Pm-3m NdCd(110) on Fm-3m Au(111), fit 2 by r2SCAN+rVV10 => ideal work of separation (W_sep) 2.75 J/m2, closest atomic contact across the interface 2.76 Å, ΔΦ (NdCd relative to Au) -1.76 eV
cubic Li(110) on cubic YIr2(110) by r2SCAN+rVV10 => ideal work of separation (W_sep) 2.69 J/m2, closest atomic contact across the interface 2.51 Å, ΔΦ (Li relative to YIr2) -1.38 eV
cubic Si(110) on tetragonal Ba4Sb2O(001), lattice match 2 by r2SCAN+rVV10 => ideal work of separation (W_sep) 0.878 J/m2, closest atomic contact across the interface 2.78 Å, interface dipole 2.46 eV
cubic GaN(110) on cubic InSb(110) by r2SCAN+rVV10 => ideal work of separation (W_sep) 1.00 J/m2, closest atomic contact across the interface 2.26 Å, interface dipole 0.246 eV
Fd-3m SrPd2(100) on Pm-3m SrMg(110), fit 2 by r2SCAN+rVV10 => ideal work of separation (W_sep) 2.03 J/m2, closest atomic contact across the interface 2.57 Å, ΔΦ (SrPd2 relative to SrMg) 0.900 eV
tetragonal Hf3Te2(001) on orthorhombic Sr3As4(110) by r2SCAN+rVV10 (remark: this method failed a lab check: work of separation) => ideal work of separation (W_sep) 0.372 J/m2
ZrSiO4(101) (zircon structure)/Pb(111) interface by r2SCAN+rVV10 (remark: this method failed a lab check: a work of adhesion's change between two substrates) => separation work 0.640 J/m2, min(W_sep, 2γ_metal) 0.636 J/m2, wetting angle θ 68.5 °
rhombohedral RbHoS2(0001) on orthorhombic RuGa2(001) by r2SCAN+rVV10 => ideal work of separation (W_sep) 0.322 J/m2, closest atomic contact across the interface 3.51 Å, interface dipole -2.55 eV
tetragonal TlInSe2(100) on rhombohedral KNdTe2(0001) by r2SCAN+rVV10 => ideal work of separation (W_sep) 0.248 J/m2, closest atomic contact across the interface 3.29 Å, interface dipole 2.07 eV
cubic NbN(100) on cubic MgO(100), lattice match 2 by r2SCAN+rVV10 (remark: this method failed a lab check: work of separation) => ideal work of separation (W_sep) 2.29 J/m2
cubic TiRe(100) on cubic Cu(111), lattice match 3 by r2SCAN+rVV10 => ideal work of separation (W_sep) 4.18 J/m2, closest atomic contact across the interface 2.54 Å, ΔΦ (TiRe relative to Cu) -0.243 eV
Fm-3m RbI(100) on P63/mmc MoTe2(0001), fit 2 by r2SCAN+rVV10 => ideal work of separation (W_sep) 0.211 J/m2, closest atomic contact across the interface 3.85 Å, interface dipole -0.170 eV
hexagonal LaCu2(0001) on rhombohedral CaSnO3(0001) by r2SCAN+rVV10 (remark: this method failed a lab check: work of separation) => ideal work of separation (W_sep) 1.46 J/m2
rhombohedral TlErS2(0001) on orthorhombic Pb3O4(110) by r2SCAN+rVV10 => ideal work of separation (W_sep) 0.228 J/m2, closest atomic contact across the interface 2.95 Å, interface dipole 0.0863 eV
Sb(0001) on Y2Si2O7(111) (thortveitite structure) by r2SCAN+rVV10 (remark: this method failed a lab check: a work of adhesion's change between two substrates) => separation work 0.370 J/m2, min(W_sep, 2γ_metal) 0.369 J/m2, wetting angle θ 76.8 °
orthorhombic TiGe2(111) on monoclinic GdNbO4(110), lattice match 2 by r2SCAN+rVV10 (remark: this method failed a lab check: work of separation) => ideal work of separation (W_sep) 0.686 J/m2